{"formula": "HZO", "sg": "Pc", "case": "point defect W_Hf, polar orthorhombic phase, Hf and Zr in alternate (001) planes, charge 0, spin 1, about C1 symmetry, nucleus: Zr with 7 O at 2.04 to 2.26 Å, 3.44 Å from the atom with the most spin", "xc": "HSE06", "remark": "hardly checked against measurements for such a metal; the isotropic part is numerically unsure by about 3 MHz; the isotropic part lacks core polarization", "⁹¹Zr hyperfine interaction tensor eigenvalue closest to zero [MHz]": -6.04, "zirconium-91 principal hyperfine coupling (intermediate in magnitude) [MHz]": -6.61, "A(⁹¹Zr) principal value (largest in magnitude) [MHz]": -7.31}
{"formula": "monoclinic zirconia", "sg": "P2_1/c", "case": "point defect Au_Zr, charge 0, spin 1/2, about C1 symmetry, nucleus: Zr with 7 O at 2.05 to 2.29 Å, 2.12 Å from the atom with the most spin", "xc": "HSE06", "remark": "this charge is never the stable one; the isotropic part is numerically unsure by about 3 MHz; the isotropic part lacks core polarization", "⁹¹Zr hyperfine interaction tensor eigenvalue closest to zero [MHz]": 10.5, "zirconium-91 principal hyperfine coupling (intermediate in magnitude) [MHz]": 11.7, "A(⁹¹Zr) principal value (largest in magnitude) [MHz]": 13.2}